Formula	Symmetry	Case	Method	Remark	Result
Pd2AgCu3	Fddd	-	GGA-PBEsol	-	lowest optical phonon at the zone centre (negative if imaginary) 44.26 cm⁻¹
trigonal Se	-	+1.5% uniaxial strain along [11-20]	r2SCAN+D3(BJ)	-	lowest optical phonon at the zone centre (negative if imaginary) 105.9 cm⁻¹
ZrMgN2	P3m1	-	GGA-PBEsol	-	lowest optical phonon at the zone centre (negative if imaginary) 153.2 cm⁻¹
Er2CF2	P-3m1	-	SevenNet-0 (machine-learned potential)	doubtful: it relaxed to a cell whose proportions differ from the given one's by over 8%	lowest optical phonon at the zone centre (negative if imaginary) 78.90 cm⁻¹
Ga2FeHf	Cmcm	-	GGA-PBEsol	-	lowest optical phonon at the zone centre (negative if imaginary) -83.35 cm⁻¹
K2S5	C2/m	-	GGA-PBEsol	-	lowest optical phonon at the zone centre (negative if imaginary) -101.7 cm⁻¹; mean electronic relative permittivity 7.223; long-wavelength refractive index (mean over directions) 2.688
AlB2-type WB2	P6/mmm	-	BLYP	-	lowest optical phonon at the zone centre (negative if imaginary) 132.5 cm⁻¹
Co4CaSrAs4	I422	-	PET-OMat-S (machine-learned potential)	doubtful: it relaxed to a cell whose proportions differ from the given one's by over 8%	lowest optical phonon at the zone centre (negative if imaginary) -127.2 cm⁻¹
CuBaPO4	I-4	-	GGA-PBEsol	-	lowest optical phonon at the zone centre (negative if imaginary) -79.02 cm⁻¹
ZrGaNi6	P4/mmm	-	GGA-PBEsol	-	lowest optical phonon at the zone centre (negative if imaginary) 124.0 cm⁻¹
Ag3AsO3	R3c	-	MACE-MPA-0 (machine-learned potential)	-	lowest optical phonon at the zone centre (negative if imaginary) 31.49 cm⁻¹
AgYTe2	C2/m	-	GGA-PBEsol	-	lowest optical phonon at the zone centre (negative if imaginary) 46.12 cm⁻¹
AlNi2B2	Cmmm	-	GGA-PBEsol	-	lowest optical phonon at the zone centre (negative if imaginary) 146.3 cm⁻¹
GdCN2F	Cmcm	-	SevenNet-0 (machine-learned potential)	-	lowest optical phonon at the zone centre (negative if imaginary) 84.79 cm⁻¹
Cu4Ag5Ge2Sb	P3m1	-	PET-OMat-S (machine-learned potential)	-	lowest optical phonon at the zone centre (negative if imaginary) 23.65 cm⁻¹
ZnNiLa2O6	C2/m	-	PET-OMat-S (machine-learned potential)	-	lowest optical phonon at the zone centre (negative if imaginary) 92.32 cm⁻¹
CSe2	P42/mnm	at 1.5 GPa	r2SCAN+rVV10	-	lowest optical phonon at the zone centre (negative if imaginary) 47.89 cm⁻¹
V2MoSi	Ama2	-	SevenNet-0 (machine-learned potential)	-	lowest optical phonon at the zone centre (negative if imaginary) 116.5 cm⁻¹
TaSSe	-	sheet, +3% uniaxial strain along a shortest lattice vector	GGA-PBEsol	-	lowest optical phonon at the zone centre (negative if imaginary) 158.0 cm⁻¹
CS2	P42/mnm	-	r2SCAN+D3(BJ)	-	lowest optical phonon at the zone centre (negative if imaginary) 53.75 cm⁻¹
Mo2V3Al2	R-3m	-	GGA-PBEsol	-	lowest optical phonon at the zone centre (negative if imaginary) 148.3 cm⁻¹
GaYO3	Imma	-	SevenNet-0+D3(BJ) (machine-learned potential)	-	lowest optical phonon at the zone centre (negative if imaginary) -63.87 cm⁻¹
HgAg2SiS2Te2	C2	-	PET-MAD-S 1.6 (machine-learned potential)	-	lowest optical phonon at the zone centre (negative if imaginary) 23.73 cm⁻¹
Zn2Pb3S5	I4/mmm	-	GGA-PBEsol	-	lowest optical phonon at the zone centre (negative if imaginary) -165.5 cm⁻¹
SnZrHfO6	I4mm	-	MACE-MPA-0 (machine-learned potential)	-	lowest optical phonon at the zone centre (negative if imaginary) 88.21 cm⁻¹
Pd2Ge3	P63/mmc	-	HSE	-	lowest optical phonon at the zone centre (negative if imaginary) 30.13 cm⁻¹
Al5Mo4Ir	P4/mmm	-	GGA-PBEsol	-	lowest optical phonon at the zone centre (negative if imaginary) 47.24 cm⁻¹
V2W5	C2/m	-	MACE-MPA-0 (machine-learned potential)	-	lowest optical phonon at the zone centre (negative if imaginary) 113.7 cm⁻¹
Sn3SeTe2	P-3m1	-	PET-OMAD-S (machine-learned potential)	-	lowest optical phonon at the zone centre (negative if imaginary) 30.37 cm⁻¹
Al4AgNiCo2	Pmm2	-	r²SCAN	doubtful	lowest optical phonon at the zone centre (negative if imaginary) 72.67 cm⁻¹
Co2BaSi	Pmmn	-	MACE-MPA-0 (machine-learned potential)	-	lowest optical phonon at the zone centre (negative if imaginary) 37.94 cm⁻¹
Hg4Rh3Ru3Cr2	Pmmm	-	MACE-MPA-0 (machine-learned potential)	-	lowest optical phonon at the zone centre (negative if imaginary) -39.18 cm⁻¹